DFT results

Formula  Space group  Method  Result
C$_{19}$H$_{31}$ClN$_{2}$O  P1  r2SCAN+rVV10  mean Bader basin volume (C) 8.8 Å³; mean Bader basin volume (H) 6.2 Å³; mean Bader basin volume (O) 19.6 Å³; mean Bader basin volume (N) 11.1 Å³; mean Bader basin volume (Cl) 32.5 Å³
Sn$_{6}$Rh$_{7}$Y$_{4}$  Im-3m  r²SCAN  mean Bader basin volume (Y) 14.8 Å³; mean Bader basin volume (Rh) 20.8 Å³; mean Bader basin volume (Sn) 21.4 Å³
Al$_{4}$Pt$_{3}$La$_{2}$Si$_{2}$  Cmmm  r²SCAN  mean Bader basin volume (La) 21.2 Å³; mean Bader basin volume (Pt) 33.8 Å³; mean Bader basin volume (Al) 7.3 Å³; mean Bader basin volume (Si) 20.7 Å³
Ir$_{3}$Rh$_{3}$V$_{2}$  P-6m2  r²SCAN  mean Bader basin volume (V) 8.7 Å³; mean Bader basin volume (Rh) 14.4 Å³; mean Bader basin volume (Ir) 16.1 Å³
ordered K$_{0.25}$Na$_{0.75}$Cl  Cmmm  r2SCAN+rVV10  mean Bader basin volume (K) 19.2 Å³; mean Bader basin volume (Na) 9.5 Å³; mean Bader basin volume (Cl) 35.8 Å³
IrNi$_{9}$Ge$_{2}$  P4/mmm  r²SCAN  mean Bader basin volume (Ni) 10.4 Å³; mean Bader basin volume (Ir) 15.9 Å³; mean Bader basin volume (Ge) 12.6 Å³
BiPt$_{2}$Zr$_{2}$  P4/mbm  r²SCAN  mean Bader basin volume (Zr) 13.9 Å³; mean Bader basin volume (Pt) 24.1 Å³; mean Bader basin volume (Bi) 26.3 Å³
ordered AgAlTe$_{1.5}$S$_{0.5}$  C2  r2SCAN+rVV10  mean Bader basin volume (Ag) 23.9 Å³; mean Bader basin volume (Al) 7.4 Å³; mean Bader basin volume (Te) 42.6 Å³; mean Bader basin volume (S) 30.5 Å³
Co2GeO3  P-1  r2SCAN+U  mean Bader basin volume (Co) 10.6 Å³; mean Bader basin volume (Ge) 15.2 Å³; mean Bader basin volume (O) 12.8 Å³
AgBF$_{4}$  Pnma  r²SCAN  mean Bader basin volume (Ag) 18.5 Å³; mean Bader basin volume (B) 1.0 Å³; mean Bader basin volume (F) 12.8 Å³
Cr$_{2}$N  Pbcn  r²SCAN  mean Bader basin volume (Cr) 10.9 Å³; mean Bader basin volume (N) 9.5 Å³
AgBa$_{2}$Se$_{3}$  Cmcm  r2SCAN+rVV10  mean Bader basin volume (Ag) 21.9 Å³; mean Bader basin volume (Ba) 27.6 Å³; mean Bader basin volume (Se) 36.1 Å³
YCo2Si4  Pnma  r²SCAN  mean Bader basin volume (Y) 13.2 Å³; mean Bader basin volume (Co) 13.5 Å³; mean Bader basin volume (Si) 14.2 Å³
Au$_{3}$Ba$_{7}$  P6$_{3}$mc  r²SCAN  mean Bader basin volume (Ba) 42.3 Å³; mean Bader basin volume (Au) 49.7 Å³
ScNiLaS$_{3}$  P2$_{1}$/m  r²SCAN  mean Bader basin volume (La) 20.9 Å³; mean Bader basin volume (Ni) 11.9 Å³; mean Bader basin volume (Sc) 10.3 Å³; mean Bader basin volume (S) 25.2 Å³
Ga$_{2}$Ho  P6/mmm  r²SCAN  mean Bader basin volume (Ho) 17.7 Å³; mean Bader basin volume (Ga) 21.7 Å³
URhTlSe$_{3}$  Cmcm  r2SCAN+rVV10  mean Bader basin volume (Tl) 27.9 Å³; mean Bader basin volume (Rh) 19.0 Å³; mean Bader basin volume (U) 19.2 Å³; mean Bader basin volume (Se) 27.1 Å³
Cs$_{6}$HI$_{3}$Cl$_{2}$  C2/m  r2SCAN+rVV10  mean Bader basin volume (Cs) 41.8 Å³; mean Bader basin volume (H) 25.3 Å³; mean Bader basin volume (I) 61.9 Å³; mean Bader basin volume (Cl) 40.2 Å³
ZnAuSr$_{3}$  Pmmn  r²SCAN  mean Bader basin volume (Sr) 28.1 Å³; mean Bader basin volume (Au) 50.4 Å³; mean Bader basin volume (Zn) 46.6 Å³
V$_{4}$SnSe$_{8}$  F-43m  r²SCAN  mean Bader basin volume (Sn) 22.2 Å³; mean Bader basin volume (V) 10.7 Å³; mean Bader basin volume (Se) 28.5 Å³
BaGdCl5  C2/c  r2SCAN+rVV10  mean Bader basin volume (Ba) 25.9 Å³; mean Bader basin volume (Gd) 15.8 Å³; mean Bader basin volume (Cl) 27.5 Å³
TlRb$_{3}$Cl$_{6}$  P2$_{1}$/c  r2SCAN+rVV10  mean Bader basin volume (Rb) 27.9 Å³; mean Bader basin volume (Tl) 17.5 Å³; mean Bader basin volume (Cl) 33.4 Å³
Ba3Lu2IrO9  P-3m1  r²SCAN  mean Bader basin volume (Ba) 22.8 Å³; mean Bader basin volume (Lu) 11.3 Å³; mean Bader basin volume (Ir) 10.4 Å³; mean Bader basin volume (O) 13.5 Å³
Pt$_{2}$MgB  P6$_{2}$22  r²SCAN  mean Bader basin volume (Mg) 6.0 Å³; mean Bader basin volume (Pt) 23.3 Å³; mean Bader basin volume (B) 7.0 Å³
Hf2FeIr  P4/mmm  r²SCAN  mean Bader basin volume (Hf) 13.2 Å³; mean Bader basin volume (Fe) 17.0 Å³; mean Bader basin volume (Ir) 22.7 Å³
Yb(IO3)3·2H2O  P-1  r2SCAN+rVV10  mean Bader basin volume (Yb) 11.8 Å³; mean Bader basin volume (H) 1.9 Å³; mean Bader basin volume (I) 15.8 Å³; mean Bader basin volume (O) 14.8 Å³
AuRu$_{5}$Y$_{6}$  Immm  r²SCAN  mean Bader basin volume (Y) 14.5 Å³; mean Bader basin volume (Ru) 25.3 Å³; mean Bader basin volume (Au) 27.1 Å³
YSc2Zn  Immm  r²SCAN  mean Bader basin volume (Y) 19.9 Å³; mean Bader basin volume (Sc) 18.7 Å³; mean Bader basin volume (Zn) 32.3 Å³
Mg5Pd  P-62m  r²SCAN  mean Bader basin volume (Mg) 9.0 Å³; mean Bader basin volume (Pd) 52.2 Å³
Hf$_{2}$PuCa$_{3}$N$_{6}$  C2/m  r²SCAN  mean Bader basin volume (Ca) 11.8 Å³; mean Bader basin volume (Pu) 16.2 Å³; mean Bader basin volume (Hf) 11.0 Å³; mean Bader basin volume (N) 15.1 Å³
Lu2Nb2O7  Fd-3m  r²SCAN  mean Bader basin volume (Lu) 11.6 Å³; mean Bader basin volume (Nb) 10.9 Å³; mean Bader basin volume (O) 12.6 Å³
MnBiO$_{4}$  I4$_{1}$md  r2SCAN+U  mean Bader basin volume (Mn) 7.8 Å³; mean Bader basin volume (Bi) 13.0 Å³; mean Bader basin volume (O) 13.1 Å³